1. adsorbed Os monomer on graphene: r²SCAN+rVV10 shortest distance to an C atom at the most stable adsorption site 2.11 angstrom, height above the topmost atom of the clean surface at the most stable adsorption site 1.73 angstrom, net atomic charge from Bader analysis at the most stable site 0.34 e, magnitude of the adatom's Hirshfeld magnetic moment (spin only) at the lowest-energy site 1.70 μ_B